First-principles data

| compound | symmetry | system | functional | remark | result |
|---|---|---|---|---|---|
| the reaction MoH2(EtCp)* → MoH2* + (EtCp)* on Mo(110) | - | - | RPBE//rev-vdW-DF2 | this method puts whole depositions too far uphill | reaction energy for separately adsorbed reactants and products 0.51 eV |
| polar orthorhombic (Pca21) HfO2 with Si on 3.12% of the cation sites and Sn on 3.12% of the cation sites | - | zero external stress, random alloy modelled by one Hf30SiSnO64 SQS | LDA | not checked against measurements | calculated band gap (counting any defect levels) 3.78 eV |
| amorphous In-Ga-Zn-O (In:Ga:Zn = 4:1:1) | - | In atom (bonded to 5 O; 3.70 Å from the defect) at an O vacancy holding one H (charge +1; as H on metal; the missing O was bonded to 3 In and 1 Zn; nearest metals Zn at 1.9 Å, In at 2.1 Å, In at 2.2 Å, In at 2.4 Å and In at 3.6 Å) | LAK on r2SCAN geometries | such values missed their lab check, which had only other elements; a learned potential made the glass | ¹¹⁵In NMR quadrupolar coupling parameter C_Q -217 MHz |
| a-Ta2O5 slab with 4.7 surface OH per nm² | - | reaction C5H13O2Si* + H* → C3H8 + C2H6O2Si* at a full inhibitor layer of trimethoxy(propyl)silane (bound by Si(nPr)(OMe)3 + H* → SiC5H13O2* + CH4O; 1.6 per nm²), A = 1.27 nm² per cell | transition-state theory on rev-vdW-DF2//r2SCAN+rVV10 | r2SCAN+rVV10 missed its lab check on layers' densities and losses; one patch of a glass that a learned potential made; the loss may only thin the layer; the slab has a lower form; with estimated vibrations | lg(r_net / s⁻¹) per site, competing pathways excluded, T = 150 °C -6.6; lg(r_net / s⁻¹) per site, competing pathways excluded, T = 250 °C -2.8; lg(r_net / s⁻¹) per site, competing pathways excluded, T = 350 °C -0.3; lg(r_net / s⁻¹) per site, competing pathways excluded, T = 450 °C 1.6 |
| V3CP | Cmcm, #63 | at the r2SCAN equilibrium geometry, lattice constants ordered a < c < b | PBEsol + Boltzmann transport with a constant mean free path | the same calculation in r2SCAN missed its lab check; so anisotropic that a polycrystal's value can lie far from the mean | ordinary low-field Hall coefficient RH for B ∥ a at 295 K (negative for electrons) -3.31 ×10⁻¹⁰ m³/C; initial slope dρ_H/dB of the ordinary Hall resistivity for B ∥ b at 295 K (negative if electron-like) -0.944 ×10⁻¹⁰ m³/C; ordinary part of the weak-field Hall coefficient at 295 K for H//c (RH < 0 if electron-like) -0.879 ×10⁻¹⁰ m³/C; orientation-averaged normal Hall coefficient at 295 K (low field, negative for n-type conduction) -1.71 ×10⁻¹⁰ m³/C |
| fluorinated α-Al2O3(0001), θ(F) = 15.3 nm⁻² | - | reaction Al* + 3 F* + 3 SiH4(g) → Al vacancy + AlH3(g) + 3 SiH3F(g) at a top Al atom (originally bonded to 3 O and 3 F), surface area of 1.37 nm² per cell | RPBE//r2SCAN+rVV10 | r2SCAN+rVV10 missed its lab check on which materials etch | ΔE_rxn per atom removed (overall reaction) 4.33 eV |
| Si-H bond cleavage in Si(GeH3)F2-H (SiGe cluster model) by aqueous HF | - | 3 additional explicit H₂O, etchant at 1 mol L⁻¹, associative reaction path | ωB97M-V/C-PCM//B3LYP-D4 | this method missed its lab check; in ωB97M-V/SMD it lies below a neighboring minimum, so is no barrier from that side | ΔG at 25 °C from the separated reactants to the first transition state (Si–F bond formation with hydrogen transfer) 31.2 kJ/mol |
| complexation equilibrium [SbF4(H2O)]⁻(aq) + F⁻(aq) ⇌ [SbF5]²⁻(aq) + H2O | - | - | PBE0-D3(BJ)/SMD//B3LYP-D4 with no outer waters | the same calculation in ωB97M-V/SMD missed its lab check; the method's mean absolute error on like measurements is 8.8 log units | log10 of the complex formation constant at 25 °C 8.4 |
| reaction Cu(hfac)(vtms)* → Cu(vtms)* + hfac* on Al-terminated θ-CuAl2(001) precovered with 15.9 Al per nm² | - | 1.83 nm² cell, hfac: hexafluoroacetylacetonate, vtms: vinyltrimethylsilane, SiC5H12 | harmonic transition-state theory on optB88-vdW//rev-vdW-DF2 | the same calculation in rev-vdW-DF2 missed its lab check on clean surfaces' barriers; the saddle has no imaginary mode on a rigid slab; the surface itself rearranges; may be too fast, as any rise to the separated fragments isn't counted | log10 of the reactive sticking coefficient at 300 °C 0.0 |
| substitutional S on the Sc sublattice at the L12 Al3Sc Σ11[1-10](113) STGB | - | X_Sc substitutional at the GB, distance to GB plane 0.8 Å, one X atom per 1.11 nm² | r2SCAN | not checked against measurements; the solute relaxes over 1 Å off that site | impurity segregation energy with respect to a substitutional lattice site in bulk Al3Sc (negative if bound) -1.66 eV |
| 4H-SiC | P63mc | F on C's site next to P on C's site, in its lowest form at each charge | HSE06 | not checked against measurements | (+2/+1) charge transition level above the VBM at -1.5% hydrostatic volume change 2.449 eV; (+2/+1) charge transition level above the VBM at +1.5% hydrostatic volume change 2.377 eV; CTL (+2/+1) referenced to the valence band edge, -2% in-plane biaxial strain on (001) 2.083 eV; CTL (+2/+1) referenced to the valence band edge, +2% in-plane biaxial strain on (001) 2.539 eV; defect level E(+2/+1) − Ev in the most stable orientation, uniaxially stressed along [100] to -1% strain 2.338 eV; defect level E(+2/+1) − Ev in the most stable orientation, uniaxially stressed along [100] to +1% strain 2.433 eV |
| BAs | F-43m | slip by 1/6[11-2] on (111), in the glide set, with 2×10²⁰ free holes per cm³ | r2SCAN | - | slip vector magnitude 1.953 Å |